formula, space group, system, theory, workfunction [eV]
W5N6, P63/mcm, (10-12) face, r²SCAN+rVV10, 4.08
PuBi2, Cmcm, (131) face, r²SCAN+rVV10, 3.98
Ag6MoCl12, R-3, (2-1-13) face, r2SCAN, 6.53
PdPt8, I4/mmm, (211) face, r2SCAN, 5.27